Simulation summary

Calculations on KGaThBr6 [P-31c, #163] with hybrid DFT (HSE06) yield a calculated E_g^dir of 4.50 eV, a calculated band gap with SOC of 4.43 eV and a calculated SOC-corrected minimum direct gap of 4.43 eV.
With DFT (r2SCAN), we obtain for Zr2Ag2GeSiAs2 [P-4m2, #115] a wavelength of the dip in reflectivity of 450 nm and a reflectance at the dip minimum of 46 %.
With DFT (r2SCAN), we obtain for NaSrHfSbO6 [F-43m, #216] an average electron effective mass of 0.39 m0.
With DFT (r2SCAN), we obtain for PdTa3S6 [P6_3/mcm, #193] a Fermi-level density of states of 0.60 per eV per atom.
With r2SCAN+rVV10, we obtain for C20H14F4N4O2 [P-1, #2] an enthalpy of formation of -0.3 eV per atom.
With DFT (r2SCAN), we obtain for YPdSn [P-62m, #189] a modulus of elasticity in shear of 38.9 GPa, an E of 103 GPa, a ν of 0.32, a mass density of 7.90 g/cm3, a K of 97.2 GPa and an elastic anisotropy (universal index) of 0.38.
Calculations on CsTlAg2F6 [R3, #146] with DFT (r2SCAN) yield a per-atom electron population of the occupied Cs(5p) states of 5.9, a barycentre of the filled part of the Cs 5p band referenced to the valence band edge E_v of -6.74 eV, a per-atom electron population of the occupied Tl(6s) states of 0.7, a barycentre of the filled part of the Tl 6s band referenced to the valence band edge E_v of -6.55 eV, a per-atom electron population of the occupied Tl(6p) states of 0.5 and a barycentre of the filled part of the Tl 6p band referenced to the valence band edge E_v of -4.53 eV.
With DFT (r2SCAN), we obtain for Ti5NbRh2 [I4/mmm, #139] an average partial charge on titanium by Bader partitioning of 0.94 e, an average partial charge on niobium by Bader partitioning of -0.71 e and an average partial charge on rhodium by Bader partitioning of -2.00 e.
Calculations on CoCrS2 [P-4m2, #115] with r2SCAN+rVV10 yield an average Bader volume of Co of 12.3 Å³, an average Bader volume of Cr of 10.9 Å³ and an average Bader volume of S of 24.2 Å³.
Calculations on BaGaBi2 [C2/c, #15] with r2SCAN+rVV10 yield an unscreened Drude plasma energy of 3.29 eV, a lowest unscreened intraband plasma energy over electric-field directions of 2.33 eV, a lowest plasmon frequency of 10.83 eV, a total solar absorptance of an opaque surface of 48 %, a light transmittance τ_v of a 10 nm layer of 19 % and a hyperbolic spectral bandwidth Δ(ħω) of 0.00 eV.
Calculations on SrPtH3 [C2/c, #15] with DFT (r2SCAN) yield an enthalpy of formation of -0.7 eV per atom.
With DFT (r2SCAN), we obtain for MnIrPtAl [I-4m2] a per-atom electron population of the occupied Al(3p) states of 2.4 and a barycentre of the filled part of the Al 3p band referenced to the Fermi energy of -4.63 eV.
With DFT (r2SCAN), we obtain for HfZrCr4 [F222, #22] an enthalpy of formation of 0.1 eV per atom.
With DFT (r2SCAN), we obtain for NaLiU2S5 [I4/m] an enthalpy of formation of -1.7 eV per atom.
With hybrid DFT (HSE06), we obtain for La2H4S [R-3m] a calculated E_g^dir of 2.91 eV and a calculated band gap with SOC of 2.80 eV.
Calculations on Rb3Cr2SnBr9 [P-3m1, #164] with r2SCAN+U+rVV10 yield a per-atom electron population of the occupied Rb(4p) states of 6.0, a barycentre of the filled part of the Rb 4p band referenced to the Fermi energy of -11.49 eV, a per-atom electron population of the occupied Cr(3d) states of 4.7, a barycentre of the filled part of the Cr 3d band referenced to the Fermi energy of -2.31 eV, a per-atom electron population of the occupied Sn(5s) states of 1.9 and a barycentre of the filled part of the Sn 5s band referenced to the Fermi energy of -6.10 eV.